imidazole adsorbed on bare RuO2(110) (molecular adsorbate, areal density 0.85 nm⁻²) was studied in r2SCAN+rVV10 (remark: the slab's magnetism is unchecked; the slab's magnetism is probably much exaggerated), where its Bader charge on the adsorbate (net, positive for electron loss) equals 0.20 e, its work function change upon adsorption equals -1.60 eV and its adsorbate spin magnetic moment from Hirshfeld partitioning (absolute value) equals 0.01 Bohr magnetons.

A freestanding nanowire (growth direction [100], diameter 0.55 nm) of CoAl [Pm-3m] (6-atom Al3Co3 repeat unit) was studied in RPBE on rescaled PBEsol geometries (remark: its moments gain little, and may vanish with more k-points), where its electronic density of states at the Fermi energy, N(EF) equals 0.827 states/(eV atom).

Within r2SCAN+rVV10, a single Se atom on freestanding graphene with one C monovacancy (at the landing position) is found to have an out-of-plane distance from the sheet's midplane of 1.19 Å, a net atomic charge of Se from Bader analysis of 0.76 e, a magnetic moment in the PAW sphere of Se of 0.00 μB, a nearest-neighbor distance from guest Se to sheet C of 1.88 Å, a greatest distance by which a membrane atom is displaced of 0.69 Å and a net spin magnetisation of 0.00 Bohr magnetons.

Within r²SCAN, an O vacancy with added Cl near the interface of amorphous Al2O3 on amorphous InGaZnO4 (1.2 Å into the amorphous Al2O3 from interface 1) (remark: one site in one model; includes a wider rearrangement of the stack; a lower structure may be missing; not checked against measurements) is found to have an E_reaction (passivation, Cl2 reservoir) at EF = E_midgap of amorphous InGaZnO4, negative for exothermic of -0.29 eV and an E_reaction (passivation by HCl, −1/2 H2) at EF = E_midgap of a-InGaZnO4, negative for exothermic of 0.67 eV.

aqueous [CoF2(H2O)4]⁺ (octahedral, singlet) was studied in B3LYP-D4/C-PCM with no outer waters, where its d(Co–F) equals 1.831 Å, its shortest cobalt–water bond length equals 1.920 Å and its d_max(Co–OH2) equals 1.927 Å.

Within r2SCAN+rVV10 on r2SCAN geometries, an extra Al atom in amorphous SiOCN with 11% H (charge +2, Fermi level at mid-gap, mean over cells' lowest sites) (remark: not checked against measurements; the glass is a bond-switching model; charge or spin leaves the guest in some cells) is found to have a formation energy in the Al-rich limit (bulk Al reference) of 2.65 eV and a solution energy relative to a free Al atom of -1.09 eV.

the acid dissociation [Zn(C2HO4)(H2O)4]⁺ ⇌ [Zn(C2O4)(H2O)4] + H⁺ in water (ligand, in any protonation state: oxalate) was studied in PBE0-D3(BJ)/SMD//B3LYP-D4 with no outer waters and a literature proton hydration energy (remark: the same calculation in ωB97M-V/SMD missed its lab check; the method's mean absolute error on like measurements is 4.1 log units), where its pKa value at 25 °C equals 1.0.

a 5-atom Bi cluster on the bare (001) surface of tetragonal, β-Mo2N-type W2N (most favorable adsorption geometry found, cluster unreacted with the surface) was studied in RPBE (remark: the same calculation in r2SCAN+rVV10 missed its lab check; a much lower form may have been missed; the surface is metastable, as it has a lower form), where its energy per atom to break the cluster up completely into isolated adatoms on the surface equals -0.49 eV and its average energy per atom needed to remove all atoms of the cluster from the surface to vacuum as free atoms equals 3.28 eV.